Computed values

Within transition-state theory on ωB97M-V//r2SCAN+rVV10, the reaction O-H* + SiMe2(nOct)(NMe2) → O-SiMe2(nOct)* + HNMe2 (SiMe2(nOct)(NMe2) = (dimethylamino)dimethyl(octyl)silane) on SiOCH, modeled as methylated amorphous SiO2 with 2.8 Si-CH3 and 1.4 OH per nm² (2.90 nm² surface unit cell, gas-phase pressure of 10 Pa) (remark: r2SCAN+rVV10 missed its lab check on sticking probabilities; one patch of a glass that a learned potential made; the slab may have a lower form) is found to have a log10 of the net rate per site in s⁻¹, ignoring competing reactions (150 °C) of 0.0, a log10 of the net rate per site in s⁻¹, ignoring competing reactions (250 °C) of -1.0, a log10 of the net rate per site in s⁻¹, ignoring competing reactions (350 °C) of -1.7 and a log10 of the net rate per site in s⁻¹, ignoring competing reactions (450 °C) of -2.2.

Within transition-state theory on rev-vdW-DF2//r2SCAN+rVV10, the reaction O-H* + RuCpEt(CO)2 → O-Ru(C5H5)(CO)2* + C2H6 (RuCpEt(CO)2 = dicarbonyl(cyclopentadienyl)(ethyl)ruthenium) on a-Al2O3 with an OH site density of 7.2 sites/nm² (1.11 nm² surface unit cell, gas-phase pressure of 10 Pa) (remark: this method missed its lab check on sticking probabilities; includes a surface proton's move; one patch of a glass that a learned potential made; the saddle may be that of another motion; the slab has a lower form; with estimated vibrations) is found to have a log10 of the net rate per site in s⁻¹, ignoring competing reactions (150 °C) of -12.4, a log10 of the net rate per site in s⁻¹, ignoring competing reactions (250 °C) of -10.4, a log10 of the net rate per site in s⁻¹, ignoring competing reactions (350 °C) of -9.0 and a log10 of the net rate per site in s⁻¹, ignoring competing reactions (450 °C) of -8.0.

The reaction HfCp(NMe2)3 → Hf(C5H5)(NMe2)2* + NMe2* (HfCp(NMe2)3 = (cyclopentadienyl)tris(dimethylamido)hafnium) at a full inhibitor layer of trimethoxy(phenyl)silane (bound by SiPh(OMe)3 → SiC9H13O3* + ½ H2; 1.3 per nm²) on pristine W(110) (1.48 nm² surface unit cell, gas-phase pressure of 10 Pa) was studied in transition-state theory on optB88-vdW//r2SCAN+rVV10 (remark: not checked against measurements; from a constrained structure, not a true saddle; the final products' energy is unknown; with estimated vibrations), where its log10 of the net rate per site in s⁻¹, ignoring competing reactions (150 °C) equals -34.9, its log10 of the net rate per site in s⁻¹, ignoring competing reactions (250 °C) equals -29.1 and its log10 of the net rate per site in s⁻¹, ignoring competing reactions (350 °C) equals -25.5.

The reaction Hf(OtBu)4 → Hf(OtBu)3* + OtBu* (Hf(OtBu)4 = tetrakis(tert-butoxo)hafnium) at a full inhibitor layer of 3-hexyne (bound by hexyne → C6H9* + ½ H2; 3.2 per nm²), less one molecule per cell, on pristine Ru(0001) (1.57 nm² surface unit cell, gas-phase pressure of 10 Pa) was studied in transition-state theory on r2SCAN+rVV10 (remark: not checked against measurements; from a constrained structure, not a true saddle; the final products' energy is unknown; the inhibitors move aside, over an unknown barrier; with estimated vibrations), where its log10 of the net rate per site in s⁻¹, ignoring competing reactions (150 °C) equals -31.6, its log10 of the net rate per site in s⁻¹, ignoring competing reactions (250 °C) equals -26.6 and its log10 of the net rate per site in s⁻¹, ignoring competing reactions (350 °C) equals -23.1.

The reaction RuO4 → RuO4* (in which the surface's Si-N bond parts) at a full inhibitor layer of benzotriazole (bound by benzotriazole + NH2* → C6H4N3* + NH3; 3.4 per nm²) on amorphous Si3N4 with 4.3×10¹⁴ cm⁻² NH2 and 4.3×10¹⁴ cm⁻² NH (1.16 nm² surface unit cell, gas-phase pressure of 10 Pa) was studied in transition-state theory on optB88-vdW//r2SCAN+rVV10 (remark: not checked against measurements; a structure isn't fully relaxed; from a constrained structure, not a true saddle; its edge-sharing tetrahedra may be unusually reactive; one patch of a glass that a learned potential made; the final products' energy is unknown; the slab has a lower form; with estimated vibrations), where its log10 of the net rate per site in s⁻¹, ignoring competing reactions (150 °C) equals -34.1, its log10 of the net rate per site in s⁻¹, ignoring competing reactions (250 °C) equals -27.4 and its log10 of the net rate per site in s⁻¹, ignoring competing reactions (350 °C) equals -22.9.

The reaction O-H* + Hf(MeCp)2Me2 → O-Hf(MeCp)Me2* + MeCpH (Hf(MeCp)2Me2 = dimethylbis(methylcyclopentadienyl)hafnium) at a full inhibitor layer of butanethiol (bound by BuSH + OH* → C4H9S* + H2O; 3.3 per nm²), less one molecule per cell, on a-HfO2 with an OH site density of 6.7 sites/nm² (1.19 nm² surface unit cell, gas-phase pressure of 10 Pa) was studied in transition-state theory on ωB97M-V//r2SCAN+rVV10 (remark: not checked against measurements; an unconfirmed saddle; one patch of a glass that a learned potential made; the separated products may be too high; with estimated vibrations), where its log10 of the net rate per site in s⁻¹, ignoring competing reactions (150 °C) equals -7.1, its log10 of the net rate per site in s⁻¹, ignoring competing reactions (250 °C) equals -6.3 and its log10 of the net rate per site in s⁻¹, ignoring competing reactions (350 °C) equals -5.7.